With HSE06, we obtain for an In dangling bond (back-bonded to two P and one O) near the Al<sub>2</sub>O<sub>3</sub>/In-terminated InP(001) interface (0.4 Å into the InP from interface 2, the lower cation-terminated (001) face of InP against Al2O3, total charge 0, reaction: In-H + H′2 → In-H′ + HH′) (remark: one path at one site in one model; not checked against measurements) a barrier for the forward reaction of 0.69 eV.
With PBEsol on HSE06 geometries, we obtain for Si-site Ge complexed with Si-site C in β-trisilicon tetranitride (space group P6<sub>3</sub>/m, no. 176) (charge +1, spin 1/2, about C1 symmetry, nucleus: Si with 4 N at 1.72 to 1.74 Å, 3.34 Å from the atom with the most spin) a local spin population from Voronoi analysis of 0.002 electrons.
Calculations on Ti-site Ga complexed with Ti-site Ga in rutile titanium(IV) oxide (charge -1, spin 1/2, about C2 symmetry, nucleus: Ga with 6 O at 1.93 to 2.04 Å, part of the defect, 2.04 Å from the atom with the most spin, mean of 2 alike) with HSE06 (remark: this charge is never the stable one) yield a ⁶⁹Ga quadrupole coupling constant of -11.0 MHz, an asymmetry parameter η of 0.03, a local spin population from Voronoi analysis of -0.006 electrons, a s contribution to the site's PAW-sphere spin magnetisation of -0.003 electrons and a spin-up minus spin-down p occupation in the atom's PAW sphere of -0.006 electrons.
With r²SCAN+rVV10, we obtain for Ga and Gd co-doped wurtzite AlN (4.17% and 4.17% of cation sites, respectively) (stress-free, one quasi-random Al44Ga2Gd2N48 cell) a mean Z*<sub>⊥</sub>(Al), perpendicular to c of 2.55 e, an average cc component of the Born effective charge tensor of Al of 2.70 e, a mean Z*<sub>⊥</sub>(Ga), perpendicular to c of 2.57 e, an average cc component of the Born effective charge tensor of Ga of 2.61 e, a mean Z*<sub>⊥</sub>(Gd), perpendicular to c of 3.12 e and an average cc component of the Born effective charge tensor of Gd of 3.29 e.
Calculations on 4-layer GaSe with AbbA BccB CbbC AccA stacking (sites lettered from the bottom, anions in capitals) with r²SCAN+rVV10 (remark: not checked against measurements) yield a fraction of the CBM state localized on layer 1 from the bottom of 19 %, a fraction of the CBM state localized on layer 2 from the bottom of 31 %, a fraction of the CBM state localized on layer 3 from the bottom of 31 % and a fraction of the CBM state localized on layer 4 from the bottom of 19 %.
Calculations on an ordered monolayer of the amine C12H27N (R-NH2 → RNH2*, R = dodecyl) on bare Re(0001) substrate (3.81 molecules per nm², 1 per cell) with optB88-vdW on rev-vdW-DF2 geometries (remark: not checked against measurements) yield a ΔE<sub>rxn</sub> per molecule (vs uncoated surface + gas, negative if favourable) of -2.40 eV.
Calculations on a Zr atom (bonded to 4 N, and to O of the surface) of intact adsorbed Zr(NMe2)4 on (0001) surface of 4H-SiC with every top-layer Si atom terminated by a single OH (coverage 1.02 per nm²) with r²SCAN on r²SCAN+rVV10 geometries (remark: an idealized termination; at best metastable, as a reacted form is lower) yield a ground-state QTAIM charge of Zr of 2.37 e, a Bader charge on Zr in the core-hole state, including the charge of the hole of 2.27 e and an increase in the adsorbate's Bader electron population with the core hole (an overestimate of the charge transfer) of 0.14.
With PBEsol, we obtain for cobalt metal (Co) (space group Fm-3m, no. 225) (in shear on (111) along [1-10], other stresses relaxed) a strain energy at 17.5% shear strain of 61.8 meV atom⁻¹.
With PBEsol ΔSCF on r²SCAN+rVV10 geometries, we obtain for a C atom (bonded to O and 2 C, and to Ge of the surface) of intact adsorbed acetylacetone (enol) on p(2×2) asymmetric-dimer phase of clean Si<sub>0.5</sub>Ge<sub>0.5</sub>(100) (coverage 0.82 per nm²) (remark: not checked against measurements; one random arrangement of the alloy) a C 1s XPS chemical shift with respect to the C atom of gaseous acetylacetone that is bonded to O and 2 C and lies 1.25, 1.43 and 1.50 Å from its non-hydrogen neighbours of -2.26 eV.
With HSE06, we obtain for Sc on Al's site next to a vacancy of Al in wurtzite AlN (space group P63mc) (charge 0, spin 3/2, about Cs symmetry, nucleus: Al with 4 N at 1.87 to 1.89 Å, 1.87 Å from the atom with the most spin, mean of 2 alike, the lower in isotropic coupling's size of 2 such) (remark: the isotropic part lacks core polarization) a ²⁷Al isotropic hyperfine coupling constant of -8.78 MHz and an axial part b of the aluminum-27 hyperfine interaction (A∥ = A<sub>iso</sub> + 2b) of 0.38 MHz.
With r2SCAN, we obtain for an O atom (bonded to 2 Ga and 1 Zn; 3.58 Å from the defect) at an O vacancy holding two H (charge 0; as two H on metals; the missing O was bonded to 3 Ga and 1 Zn; nearest metals Ga at 1.7 Å, Ga at 2.0 Å, Ga at 2.4 Å, Zn at 2.7 Å and Ga at 3.5 Å) in amorphous InGaZnO_x (In/Ga/Zn molar ratio 1/4/1) (remark: not checked against measurements; a learned potential made the glass; with the core hole its sign may differ) an initial-state oxygen 1s core-electron binding energy minus its mean value in the film without defects of -0.50 eV and a ΔE<sub>B</sub>(O 1s, initial state) with respect to the same site in the defect-free cell of 0.10 eV.
With rev-vdW-DF2//r²SCAN+rVV10, we obtain for initially unpassivated cubic TaN(100) with hydrogen adsorbed to an areal density of 15.6 atoms/nm² (0.77 nm² cell) (remark: a rebuilt layer, which a real surface needn't reach; r2SCAN+rVV10's magnetism here may be an artefact; the slab may be too thin; the starting surface has a lower form) an electron work function of 4.90 eV and a Δφ vs. the unmodified surface of 1.39 eV.
With r²SCAN + Kubo-Greenwood on PBEsol geometries, we obtain for disorder due to antisite defects in cobalt disilicide (CoSi<sub>2</sub>) (space group Fm-3m, no. 225) (long-range order parameter 0.89, where 1 is ordered and 0 random, begun with parallel moments, atoms at rest, averaged over directions) (remark: not checked against measurements; this functional tends to overestimate metals' moments) a single-spin-channel residual resistivity ρ<sub>0</sub> (spin parallel to the initial magnetisation) of 130 μΩ cm and a residual electrical resistivity of the down-spin subband alone (initial moments taken as spin up) of 190 μΩ cm.
Calculations on a surface Hf atom (bonded to 6 O, and to Cl of the adsorbate; 2.0 Å below the adsorbate-free surface's top heavy atom) beside intact adsorbed SiMe3Cl on hydroxylated m-HfO<sub>2</sub>(-111) surface with terminal OH, bridging OH and H<sub>2</sub>O coverages of 2.3, 2.3 and 2.3 nm⁻² (coverage 0.76 per nm²) with HSE06 ΔSCF on r²SCAN+rVV10 geometries (remark: its lab check passed, but had no case like this; less sure for a transition metal in a compound) yield a hafnium 4f7/2 core-electron binding energy shift (ΔCEBE) from the same level in the substrate of 0.35 eV.
Calculations on gaseous GeH3(NEt2) (name: (diethylamino)germane) with binary-encounter-Bethe (BEB) theory on G0W0 levels//ωB97X-D3(BJ) (remark: not checked against measurements) yield an electron-impact TICS at 70 eV of 19.0 Å², an electron-impact TICS at 100 eV of 18.3 Å², an electron-impact TICS at 200 eV of 14.2 Å², an electron-impact TICS at 500 eV of 8.19 Å² and an electron-impact TICS at 1000 eV of 4.92 Å².
With r²SCAN+rVV10, we obtain for the reaction Sb(CH3)3(g) → Sb(CH3)2* + CH3* (dissociative adsorption; Sb(CH3)2 goes to the P atom and CH3 to the Ga atom) at the two atoms of one dimer (bare Ga and bare P) on clean GaP(001)-2×4 reconstruction with mixed dimers (2.36 nm² cell) (remark: this method missed its lab check on barriers) an E(TS) − E(adsorbed reactants) of 1.61 eV, a transition-state energy relative to the separated reactants of 0.65 eV and a ΔE‡_rev of 1.86 eV.
With r2SCAN, we obtain for a W interstitial defect in rutile magnesium difluoride (space group P4<sub>2</sub>/mnm, no. 136) (remark: the spin is unsure; a lower state may be missing) a μ_W in the PAW sphere at defect charge state q = 0 of 1.70 Bohr magnetons and a μ_W in the PAW sphere at defect charge state q = -2 of 2.94 Bohr magnetons.
Calculations on the aqueous cleavage of the Sn-O bond of Sn(CH3)2(OH)-OSn(OH)2CH3 (a cluster model of a tin-oxo resist) by H2O2 (keeping its O-O bond) (3 further explicit waters, etchant at 1 mol/L, a path on which the metal first binds the new group) with ωB97M-V/SMD//B3LYP-D4 (remark: this method missed its lab check; no saddle was found, so a constrained structure stands in for it; includes the metal's uptake of water; the metal may hold too few waters; forms with a further bridge, which can be much lower, were left out) yield a Gibbs energy of the Sn–O cleavage transition state (TS2) at 25 °C measured from the reactants at infinite separation of 10.0 kJ/mol.
With r²SCAN+rVV10, we obtain for Si2H6 adsorbed on GaN(0001), with NH2 on three in four of the top Ga atoms and NH3 on the rest (coverage 0.95 per nm², intact) (remark: not checked against measurements; the slab has an unscreened polarization field) an adsorption energy E<sub>ads</sub> (negative = exothermic) of -0.33 eV.
With r²SCAN+rVV10//rev-vdW-DF2, we obtain for the formation of CCCC* and H* from adsorbed CHCCC on (010)-oriented ScSi with Sc/Si surface termination (Miller indices for c < a < b) (remark: not checked against measurements) a reaction energy at infinite separation of the adsorbed species of 0.07 eV.
Calculations on an O atom (bonded to 2 Ga and 1 Zn; 2.83 Å from the defect) at an O vacancy holding one H (charge -1; as H on metal; the missing O was bonded to 1 Ga and 2 Zn; nearest metals Zn at 1.5 Å, Zn at 2.1 Å, Ga at 2.7 Å, Ga at 2.9 Å and Ga at 3.4 Å) in amorphous Ga-Zn-O with Ga:Zn = 1:1 with LAK on r²SCAN geometries (remark: such values missed their lab check; a learned potential made the glass; metals trap two of the electrons) yield a ¹⁷O quadrupole coupling C_Q (eQV_zz/h) of 4.05 MHz.
Calculations on B–N bond cleavage in B(NH<sub>2</sub>)<sub>2</sub>–NHB(NH<sub>2</sub>)<sub>2</sub> (cluster model of BN) by aqueous H<sub>3</sub>PO<sub>4</sub> (3 further explicit waters, etchant at 1 mol/L, associative path) with B3LYP-D4/C-PCM (remark: this method missed its lab check; probably overstates the barrier, as another protonated group would leave first) yield a rise in G at 25 °C evaluated between the same two points as the ωB97M-V barrier of 55.9 kJ/mol.
With PBEsol (partly with r²SCAN force constants) + T-matrix and Boltzmann transport, we obtain for In-site Cd in bixbyite indium sesquioxide (space group Ia-3, no. 206) (C2-symmetric In site, charge -1, no free-carrier scattering, 1e20 defects/cm³) (remark: the same calculation in r2SCAN missed its lab check on dopants that give free carriers) an avg. phonon-defect scattering rate (ΔM only, f = 0.5 THz) of 7.5e-06 ns⁻¹, an avg. phonon-defect scattering rate (ΔM only, f = 1 THz) of 0.00012 ns⁻¹, an avg. phonon-defect scattering rate (ΔM only, f = 1.5 THz) of 0.00067 ns⁻¹, an avg. phonon-defect scattering rate (ΔM only, f = 2 THz) of 0.0025 ns⁻¹, an avg. phonon-defect scattering rate (ΔM only, f = 3 THz) of 0.020 ns⁻¹ and an avg. phonon-defect scattering rate (ΔM only, f = 4 THz) of 0.055 ns⁻¹.
With DD-PBE0 on HSE06 geometries, we obtain for the C self-interstitial complexed with a substitutional Ge atom in carbon (C) (space group Fd-3m, no. 227) (charge -1, spin 1/2, about Cs symmetry, nucleus: C with 4 C at 1.50 to 1.56 Å, 2.17 Å from the atom with the most spin, mean of 2 alike) an isotropic ¹³C hyperfine coupling constant of 42.9 MHz, a dipolar part of the ¹³C hyperfine interaction, (A∥ − A<sub>iso</sub>)/2 of 3.68 MHz and a local spin population from Voronoi analysis of 0.033 electrons.